Calculated properties

According to r2SCAN with HSE06's shift, amorphous Si55Ca28Zr17 oxide (remark: a learned potential made the glass) has a calculated band gap energy by the Tauc method of 5.88 eV and an index of refraction at 633 nm of 1.685.
According to r2SCAN with HSE06's shift, amorphous Ta33Hf31La30Al6 oxide (remark: a learned potential made the glass) has a calculated band gap energy by the Tauc method of 5.12 eV and an index of refraction at 633 nm of 2.059.
At the r2SCAN with HSE06's shift level, a-Ti0.61Nb0.16Ta0.05Te0.18Ox (remark: a learned potential made the glass) shows a calculated band gap energy by the Tauc method of 3.90 eV and an index of refraction at 633 nm of 2.321.
According to r2SCAN with HSE06's shift, a-Hf0.45Si0.34Al0.11Y0.1Ox (remark: a learned potential made the glass) has a calculated band gap energy by the Tauc method of 5.98 eV and an index of refraction at 633 nm of 1.849.